potassium gallium selenide KGaSe<sub>2</sub> (space group C2/c, No. 15) by DFT-LDA (remark: doubtful: it relaxed to a cell whose proportions differ from the given one's by over 8%) → ΔE<sub>f</sub> -0.93 eV per atom
Ba<sub>3</sub>CoN<sub>2</sub>O (space group P4/mmm, No. 123) by r²SCAN → net spin moment 0.42 μB per atom
Mg<sub>3</sub>ZnSi<sub>2</sub>O<sub>8</sub> (space group Cm, No. 8), +3% [001] uniaxial strain, lateral dimensions fixed by MACE-MPA-0 (machine-learned potential) → softest optical mode frequency at q = 0 (negative if unstable) 71.66 1/cm
K<sub>4</sub>SiGeP<sub>4</sub> (space group I222, No. 23) by GGA-PBEsol (remark: without LO-TO splitting) → highest Γ-point phonon frequency 445 1/cm
intermetallic ScNi<sub>4</sub>Cu (space group F-43m, No. 216), under 6 GPa pressure by r²SCAN → softest optical mode frequency at q = 0 (negative if unstable) 125.2 1/cm
intermetallic WPt (space group Pmma, No. 51) by r2SCAN+SOC → density of states N(E) averaged over approximately E<sub>F</sub> ± 0.2 eV 0.586 states/eV per atom, average electron speed at the Fermi level 4.087 10⁵ m/s
NiAs-type AlP (space group P6<sub>3</sub>/mmc, No. 194) by PET-OMat-S (machine-learned potential) → mean atomic volume 16.2 Å³ per atom
hafnium zirconium nitride Hf<sub>2</sub>ZrN (space group Cmmm, No. 65), +1.2% axial strain in the [010] direction by MACE-MPA-0 (machine-learned potential) → mean atomic volume 17.7 Å³ per atom
ZrGeO<sub>4</sub> (space group I4<sub>1</sub>/a, No. 88), under 5 GPa pressure by GGA-PBEsol → volumetric strain -2.121 %
barium palladium indium silicide BaPdInSi<sub>2</sub> (space group I4mm, No. 107) by LDA (VWN) → computed bandgap 0.00 eV
Ti6Al2O (space group Fm-3m) by MACE-MPA-0 (machine-learned potential) (remark: without LO-TO splitting) → highest Γ-point phonon frequency 437 1/cm
intermetallic Sr<sub>2</sub>PdPtCd<sub>6</sub> (space group Amm2, No. 38) by BEEF-vdW (remark: doubtful: it includes the strain energy of another functional's geometry) → ΔE<sub>f</sub> -0.38 eV per atom